DFT results

* hexagonal GaN (P63mc, #186), wurtzite structure, in tension along [2-1-13], other stresses relaxed: PBEsol tensile stress (true) at 15% extension 31.8 GPa, tensile stress (true) at 17.5% extension 34.6 GPa, tensile stress (true) at 20% extension 35.9 GPa, tensile stress (true) at 21.2% extension 35.8 GPa, tensile stress (true) at 21.9% extension 35.4 GPa, tensile stress (true) at 22.5% extension 34.2 GPa
* AlN (P63mc, #186), ordered Zn-for-Al substitution (1 per 8 Al sites), wurtzite structure, neutral Al7ZnN8 cell of symmetry P3m1, in tension along [0001], other stresses relaxed: PBEsol tensile stress (true) at 15% extension 39.4 GPa, tensile stress (true) at 16.2% extension 39.6 GPa, tensile stress (true) at 17.5% extension 39.4 GPa
* cubic TiN (Fm-3m, #225), in tension along [210], other stresses relaxed: r2SCAN (remark: past the first instability in r2SCAN) tensile stress (true) at 12.5% extension 36.3 GPa, tensile stress (true) at 15% extension 37.5 GPa, tensile stress (true) at 17.5% extension 37.3 GPa, tensile stress (true) at 20% extension 35.9 GPa
* cubic C (Fd-3m, #227), in tension along [210], other stresses relaxed: r2SCAN tensile stress (true) at 15% extension 114.0 GPa, tensile stress (true) at 17.5% extension 121.9 GPa
* cubic Ge (Fd-3m, #227), in tension along [100], other stresses relaxed: RPBE tensile stress (true) at 15% extension 10.5 GPa, tensile stress (true) at 17.5% extension 11.5 GPa, tensile stress (true) at 20% extension 12.4 GPa, tensile stress (true) at 22.5% extension 13.1 GPa, tensile stress (true) at 25% extension 13.4 GPa, tensile stress (true) at 27.5% extension 13.2 GPa
* cubic NiAl (Pm-3m, #221), in uniaxial strain normal to (100), lateral lattice held: RPBE tensile stress (true) at 1.2% extension 2.22 GPa, tensile stress (true) at 3% extension 5.15 GPa, tensile stress (true) at 6% extension 9.26 GPa, tensile stress (true) at 9% extension 12.6 GPa, tensile stress (true) at 12% extension 15.4 GPa, tensile stress (true) at 15% extension 17.7 GPa
* Si (Fd-3m, #227), ordered C-for-Si substitution (1 per 16 Si sites), neutral Si15C cell of symmetry F-43m, in tension along [111], other stresses relaxed: PBEsol tensile stress (true) at 1% extension 1.71 GPa, tensile stress (true) at 2.5% extension 4.30 GPa, tensile stress (true) at 5% extension 8.46 GPa, tensile stress (true) at 7.5% extension 12.1 GPa, tensile stress (true) at 10% extension 14.6 GPa, tensile stress (true) at 11.2% extension 15.0 GPa
* cubic W (Im-3m, #229), under a constant hydrostatic tension of 2 GPa, in tension along [100], other stresses relaxed, stress and strain counted from the hydrostatic state: PBEsol tensile stress (true) at 1% extension 4.17 GPa, tensile stress (true) at 2.5% extension 9.87 GPa, tensile stress (true) at 5% extension 17.9 GPa, tensile stress (true) at 7.5% extension 24.3 GPa, tensile stress (true) at 10% extension 27.9 GPa, tensile stress (true) at 12.5% extension 29.1 GPa
* cubic Ru (Fm-3m, #225), in tension along [111], other stresses relaxed: PBEsol tensile stress (true) at 1% extension 6.11 GPa, tensile stress (true) at 2.5% extension 14.6 GPa
* monoclinic Ga2O3 (C2/m, #12), β-gallia-type structure, axes b < c < a, β = 104°, in tension along [010], other stresses relaxed: RPBE (remark: past the first instability in r2SCAN) tensile stress (true) at 10% extension 15.8 GPa, tensile stress (true) at 12.5% extension 17.7 GPa, tensile stress (true) at 15% extension 18.3 GPa, tensile stress (true) at 17.5% extension 18.3 GPa, tensile stress (true) at 20% extension 16.5 GPa
* cubic Rh (Fm-3m, #225), under a constant hydrostatic pressure of 8 GPa, in tension along [100], other stresses relaxed, stress and strain counted from the hydrostatic state: r2SCAN (remark: run without spin, though a magnetic state lies lower at the highest stress) tensile stress (true) at 1% extension 3.58 GPa, tensile stress (true) at 2.5% extension 8.73 GPa, tensile stress (true) at 5% extension 16.7 GPa, tensile stress (true) at 7.5% extension 23.7 GPa, tensile stress (true) at 10% extension 29.5 GPa
* hexagonal TaN (P-6m2, #187), WC-type structure, under a constant hydrostatic tension of 2 GPa, in tension along [2-1-10], other stresses relaxed, stress and strain counted from the hydrostatic state: PBEsol tensile stress (true) at 15% extension 55.5 GPa, tensile stress (true) at 17.5% extension 59.6 GPa, tensile stress (true) at 20% extension 62.3 GPa, tensile stress (true) at 22.5% extension 63.8 GPa, tensile stress (true) at 25% extension 64.0 GPa, tensile stress (true) at 27.5% extension 63.3 GPa
* SiO2 (P3121), α-quartz structure, in tension along [0001], other stresses relaxed: RPBE (remark: past the first instability in r2SCAN) tensile stress (true) at 47.5% extension 48.5 GPa
* rhombohedral LiNbO3 (R3c, #161), LiNbO3-type structure, in tension along [10-11], other stresses relaxed: r2SCAN (remark: past the first instability in r2SCAN) tensile stress (true) at 9.4% extension 10.5 GPa
* cubic InP (F-43m, #216), under a constant hydrostatic tension of 2 GPa, in tension along [100], other stresses relaxed, stress and strain counted from the hydrostatic state: r2SCAN tensile stress (true) at 15% extension 10.5 GPa, tensile stress (true) at 17.5% extension 12.2 GPa, tensile stress (true) at 20% extension 13.8 GPa, tensile stress (true) at 22.5% extension 15.2 GPa, tensile stress (true) at 25% extension 16.5 GPa, tensile stress (true) at 27.5% extension 17.4 GPa
* GaAs (F-43m), in tension along [100], other stresses relaxed: PBEsol tensile stress (true) at 15% extension 12.5 GPa, tensile stress (true) at 17.5% extension 14.2 GPa, tensile stress (true) at 20% extension 15.6 GPa, tensile stress (true) at 22.5% extension 16.6 GPa, tensile stress (true) at 25% extension 17.5 GPa, tensile stress (true) at 27.5% extension 18.0 GPa
* Al (Fm-3m), in uniaxial strain normal to (111), lateral lattice held: PBEsol (remark: past the first instability in r2SCAN) tensile stress (true) at 18% extension 11.2 GPa, tensile stress (true) at 21% extension 11.6 GPa, tensile stress (true) at 24% extension 11.9 GPa, tensile stress (true) at 27% extension 11.9 GPa, tensile stress (true) at 30% extension 11.9 GPa, tensile stress (true) at 33% extension 11.8 GPa
* cubic Cu (Fm-3m, #225), in tension along [210], other stresses relaxed: PBEsol tensile stress (true) at 1% extension 1.23 GPa, tensile stress (true) at 2.5% extension 3.01 GPa, tensile stress (true) at 5% extension 5.40 GPa, tensile stress (true) at 6.2% extension 6.03 GPa, tensile stress (true) at 7.5% extension 6.32 GPa, tensile stress (true) at 8.8% extension 6.11 GPa
* cubic Ta (Im-3m, #229), under a constant hydrostatic pressure of 8 GPa, in tension along [111], other stresses relaxed, stress and strain counted from the hydrostatic state: RPBE tensile stress (true) at 1% extension 2.18 GPa, tensile stress (true) at 2.5% extension 5.27 GPa, tensile stress (true) at 5% extension 9.76 GPa, tensile stress (true) at 7.5% extension 12.6 GPa, tensile stress (true) at 8.8% extension 13.0 GPa, tensile stress (true) at 10% extension 13.3 GPa